First-principles data

compound & system & theory & remark & electronic density of states D(E$_F$) in cation layer 1 [per eV per cation] & electronic density of states D(E$_F$) in cation layer 2 [per eV per cation] & electronic density of states D(E$_F$) in cation layer 3 [per eV per cation] & electronic density of states D(E$_F$) in cation layer 4 [per eV per cation] & electronic density of states D(E$_F$) in cation layer 5 [per eV per cation] & electronic density of states D(E$_F$) in cation layer 6 [per eV per cation] \\
\hline
a shorted capacitor of polar (Pca21) Hf0.5Zr0.5O2 (001) between O-ended RuO2(100) electrodes & 6 cation planes thick, ordered alloy, rutile RuO2 strained to fit the film, abrupt single-domain model, polarization counted from cubic fluorite, polarity named as it started, planes counted from the interface that the polarization points away from & r2SCAN+rVV10 & not checked against measurements; the film distorted out of its phase & 0.050 & 0.0028 & 0.00032 & 0.00026 & 0.0030 & 0.055 \\
ferroelectric o-phase (Pca21) ZrO$_2$ (001) layer between two grounded Al (110) contacts & 8 cation planes thick, fcc Al strained to fit the film, abrupt single-domain model, polarization counted from cubic fluorite, polarized from bottom to top, with one O moved from the film's outermost layer into the electrode at the top interface, one per 80 Å², neutral cell, planes counted from the interface that the polarization points away from & r2SCAN+rVV10 & not checked against measurements; the electrode is strained by up to 6.5%; an electrode reconstructed & 0.11 & 0.0074 & 0.00082 & 0.00012 & 0.00021 & 0.0025 \\
ferroelectric o-phase (Pca21) HfO$_2$ (111) layer between two grounded Ru (0001) contacts & 6 cation planes thick, hcp Ru strained to fit the film, abrupt single-domain model, polarization counted from cubic fluorite, polarized from bottom to top, with one O vacancy just above cation plane 4 from the bottom (by its place in the cubic fluorite), on a site that is fourfold in the bulk, one per 45 Å², neutral cell, planes counted from the interface that the polarization points away from & r2SCAN+rVV10 & not checked against measurements & 0.11 & 0.0059 & 0.018 & 0.23 & 0.097 & 0.14 \\
short-circuited ZrN(001)/Hf$_{0.5}$Zr$_{0.5}$O$_2$(001)/ZrN(001) heterostructure with Hf$_{0.5}$Zr$_{0.5}$O$_2$ in the polar orthorhombic phase (Pca2_1) & film of 8 cation layers, ordered alloy, rock-salt ZrN strained to the film lattice, abrupt monodomain model, polarization zero in cubic fluorite, planes indexed from the interface at the tail of P & r2SCAN+rVV10 & not checked against measurements & 0.025 & 0.0010 & 9.1e-05 & 2.2e-05 & 0.00011 & 0.0014 \\
a shorted capacitor of polar (Pca21) Hf0.5Zr0.5O2 (001) between W(110) electrodes & 8 cation planes thick, ordered alloy, bcc W strained to fit the film, abrupt single-domain model, polarization counted from cubic fluorite, polarized from bottom to top, with one added O atom in the bottom electrode, one per 79 Å², neutral cell, planes counted from the interface that the polarization points away from & r2SCAN+rVV10 & not checked against measurements; the added atom left the layer that it was put in & 0.096 & 0.0058 & 0.00028 & 2.4e-05 & 4.7e-05 & 0.00056 \\
wurtzite-phase Al$_{0.67}$Sc$_{0.33}$N(0001) layer between two platinum (111) contacts held at the same potential & 8 cation planes thick, ordered alloy with zigzag chains of the rarer cation, fcc Pt strained to fit the film, abrupt single-domain model, with Mo in place of the metal of the electrode's first plane at its top interface, polarized toward the top interface, planes counted from the interface that the polarization points away from & r2SCAN+rVV10 & not checked against measurements; an electrode reconstructed & 0.021 & 0.0031 & 0.00037 & 9.4e-05 & 0.00022 & 0.00094 \\
a shorted capacitor of wurtzite Al0.86B0.14N (0001) between N-ended MoN(0001) electrodes & 8 cation planes thick, ordered alloy with zigzag chains of the rarer cation, NiAs-type MoN strained to fit the film, abrupt single-domain model, planes counted from the interface that the polarization points away from & r2SCAN+rVV10 & not checked against measurements; the electrode is strained by up to 6.4%; an electrode reconstructed & 0.0050 & 0.011 & 0.00082 & 0.00010 & 2.3e-05 & 1.8e-05 \\
shorted metal-ferroelectric-metal structure of Pca2_1 Hf$_{0.5}$Zr$_{0.5}$O$_2$(001) with Ti-terminated TiB$_2$(0001) as top and bottom electrodes & 8 cation planes thick, ordered alloy, AlB2-type TiB2 strained to fit the film, abrupt single-domain model, polarization counted from cubic fluorite, polarized from bottom to top, with one O moved from the film's outermost layer into the electrode at the top interface, one per 79 Å², neutral cell, planes counted from the interface that the polarization points away from & r2SCAN+rVV10 & not checked against measurements & 0.12 & 0.010 & 0.0012 & 0.0012 & 0.012 & 0.10 \\